1. MgZr2 [R-3m], crystal structure from r2SCAN: LAK product ρλ of resistivity and mean free path (constant mean free path, along a) 14.7 ×10⁻¹⁶ Ω m², product ρλ of resistivity and mean free path (constant mean free path, along c) 108 ×10⁻¹⁶ Ω m², product ρλ of resistivity and mean free path (constant mean free path, from the conductivity's mean over directions) 20.6 ×10⁻¹⁶ Ω m²
2. diamond cubic Si [Fd-3m], S on Si's site next to interstitial C, net spin 1 μB at charge +1 and 0 μB at charge 0: HISS (remark: the same atoms are lower as another defect; such values missed their lab check) vertical emission energy if radiative (electron capture at charge +1) 0.92 eV, vertical photoionization energy (electron release from charge 0) 1.21 eV, vertical emission energy if radiative (hole capture at charge 0) 0.22 eV, vertical photoionization energy (hole release from charge +1) 0.51 eV
3. missing oxygen atom near the interface of o-Hf0.5Zr0.5O2(100) on a-SiO2, 0.3 Å into the orthorhombic Hf0.5Zr0.5O2 from interface 1, total charge 0, reaction: the O vacancy + H2 → 2 H on its cations: HISS (remark: one path at one site in one model; the bonds that change differ from those named; the reactants have a lower arrangement; not checked against measurements) forward barrier 0.94 eV, reaction energy (final less initial state) -0.89 eV
4. asymmetric Σ3 (110)/(114) tilt boundary about [1-10] in face-centred cubic copper: RPBE (remark: not checked against measurements) work of separation 2.30 J/m²